- freestanding (001)-oriented monoclinic HfO2 (P21/c) thin film with a thickness of 6 cation layers, 2×1 supercell, non-passivated, 1 La_Hf and 1 F_O in each 53 Å² cell, dopants placed in the second cation layer: PBEsol on r2SCAN+rVV10 geometries (remark: the same calculation in r2SCAN+rVV10 missed its lab check; includes a lasting rearrangement of the host) segregation energy from the film's middle (negative if favorable) -0.538 eV per La
- clean (110) surface of Ta, reaction BCl3 → BCl2* + Cl* (dissociative adsorption), periodic surface cell, 1.23 nm²: r2SCAN+rVV10 (remark: not checked against measurements) adsorption energy before reaction (negative if bound) -2.56 eV, reaction energy (from the separated reactants to the product) -3.94 eV, reaction energy (from the separated reactants to the product, at the best site found) -4.20 eV